1. bare Ru(0001), tris(acetylacetonato)ruthenium adsorbed on a full inhibitor layer of aniline (bound by aniline → C6H6N* + ½ H2; 1.9 per nm²), 1.57 nm² cell: r2SCAN+rVV10 (remark: it binds more strongly between the inhibitors) minimum interatomic distance between H of the adsorbed molecule and Ru of the substrate surface 2.47 Å, Ru height of the precursor above the pristine layer's top heavy atom 3.7 Å, total Bader charge of the adsorbed molecule -0.10 e
2. amorphous Al2O3 with 7.2 OH per nm², carrying the product of O-H* + Ru(acac)2(CO)2 → O-Ru(acac)(CO)2* + Hacac, H2 adsorbed, 2.22 nm² cell: r2SCAN+rVV10 (remark: one patch of a glass that a learned potential made; the slab has a lower form) minimum interatomic distance between H of the adsorbed molecule and Ru of the substrate surface 1.77 Å, increase in d(H-H) over its gas-phase value for the adsorbed molecule's most stretched H-H bond 13 %, total Bader charge of the adsorbed molecule 0.03 e
3. β-Si3N4(0001) with 6.0 OH and 6.0 NH per nm², carrying the product of O-H* + Ru(acac)2(CO)2 → O-Ru(acac)(CO)2* + Hacac, H2 adsorbed, 1.50 nm² cell: r2SCAN+rVV10 (remark: the precursor's own reaction is doubtful; the slab has a lower form) minimum interatomic distance between H of the adsorbed molecule and Ru of the substrate surface 1.74 Å, increase in d(H-H) over its gas-phase value for the adsorbed molecule's most stretched H-H bond 14 %, total Bader charge of the adsorbed molecule 0.06 e
4. disordered RuO2 layer on Ru(0001), with 3.8 OH per nm² (a model of ruthenium's native oxide), carrying the product of O-H* + RuO4 → O-RuO3(OH)*, H2 adsorbed, 1.57 nm² cell: r2SCAN+rVV10 (remark: one patch of a glass that a learned potential made; the reference surface relaxed to a lower form) minimum interatomic distance between H of the adsorbed molecule and Ru of the substrate surface 1.97 Å, increase in d(H-H) over its gas-phase value for the adsorbed molecule's most stretched H-H bond 6 %, total Bader charge of the adsorbed molecule 0.07 e